α-cristobalite SiO2(101) surface with 4.9 single silanol groups per nm², surface O atom (bonded to 2 Si; 1.3 Å below the surface's top heavy atom; one of 4 alike) | r²SCAN ΔSCF on r²SCAN+rVV10 geometries (remark: its lab check passed, but had no case like this) | core-level O 1s binding energy (from the vacuum level, calibrated to one measured line): 538.13 eV | core-level O 1s binding-energy shift (relative to the substrate's own line): 0.16 eV | initial-state part of the O 1s shift (relative to the substrate's own line): 0.02 eV | final-state (screening) part of the O 1s shift (relative to the substrate's own line): 0.14 eV